Calculated properties

[r²SCAN+rVV10] C16H26O2S2 (P-1): average Bader charge of C = -0.05 e, average Bader charge of H = 0.04 e, average Bader charge of O = -1.33 e, average Bader charge of S = 1.22 e
[DFT-r2SCAN] Ti2CrAg (P4/mmm): average Bader charge of Ti = 0.97 e, average Bader charge of Cr = -0.98 e, average Bader charge of Ag = -0.95 e
[DFT-r2SCAN] SrCuZn (P-6m2): average Bader charge of Sr = 1.34 e, average Bader charge of Cu = -0.79 e, average Bader charge of Zn = -0.55 e
[r²SCAN+rVV10] SrLaCuTe3 (P21/m): average Bader charge of Sr = 1.49 e, average Bader charge of La = 1.72 e, average Bader charge of Cu = 0.17 e, average Bader charge of Te = -1.13 e